{"formula": "Zn4SSe3", "sg": "P3m1", "xc": "PET-OMAD-S (machine-learned potential)", "formation enthalpy [eV per atom]": -0.70}
{"formula": "Hg3CdSe2Te2", "sg": "R3m", "xc": "r2SCAN", "formation enthalpy [eV per atom]": -0.32}
{"formula": "sodium magnesium vanadium oxide (NaMgVO4)", "sg": "Cmcm", "xc": "PBEsol", "formation enthalpy [eV per atom]": -2.51}
{"formula": "SrNi2Sb2", "sg": "P-3m1", "xc": "r2SCAN", "formation enthalpy [eV per atom]": -0.45}